{"formula": "PdSiS", "sg": "Pca21", "xc": "r2SCAN+rVV10", "bulk modulus [GPa]": 132}
{"formula": "Sr₂PtO₃", "sg": "#44", "case": "(0 1 0)-oriented surface", "xc": "r2SCAN+rVV10", "ionization energy [eV]": 2.27}